r2SCAN predicts that a neutral antimony vacancy (V_Sb) (next to 3 Al and 1 Ga) in AlGaInSb3 (space group P3m1) (24-atom supercell) has a calculated gap between filled and empty levels of 0.000 eV.
PBEsol predicts that indium at the silicon position (In_Si) (site 2 of 3) in Ge5Si3Sn2 (space group Cm) (1/9 substitution) has a calculated gap between filled and empty levels of 0.000 eV.